{"compound": "Sr2GaAl", "space_group": "R3m", "method": "rVV10+SOC", "electronic density of states near the Fermi level (within about 0.2 eV) [states/eV per atom]": 0.569}
{"compound": "HfRuRhGa", "space_group": "F-43m", "system": "biaxial ε∥ = +4.5%, (001) plane", "method": "rev-vdW-DF2", "volume per atom [Å3/atom]": 16.0}